Computed values

* pristine W(110) compared to a-SiO₂ with a surface OH density of 4.1 per nm², initial uptake of HfI4 after the inhibitor trimethoxy(propyl)silane (100 Pa; a full layer wherever it stays), precursor pressure of 10 Pa: transition-state theory on optB88-vdW//r²SCAN+rVV10 (no better than guessing on published processes) (remark: r2SCAN+rVV10 missed its lab check on sticking probabilities; first steps on ideal surfaces, not a film's selectivity; one patch of a glass that a learned potential made; the limits are for a further step that takes 1 s or no time; the reference surface relaxed to a lower form; the slab has a lower form; this approach missed its lab check on selectivity) lower bound on log10(r_uptake on W(110) / r_uptake on SiO₂) at 150 °C -5.5, orders of magnitude by which uptake on W(110) is faster than on SiO₂ at 150 °C, upper limit -2.7